First-principles data

Task: estimate the DFT (PBEsol) result for the (10-10) surface of anti-CdI2-type tantalum hemicarbide (10.8 Å film).
Answer: E_vac − E_F 3.17 eV

Task: estimate the DFT (PBE) result for a film with its surfaces parallel to the (001) planes of PbBi (about 13 Å thick).
Answer: E_vac − E_F 3.72 eV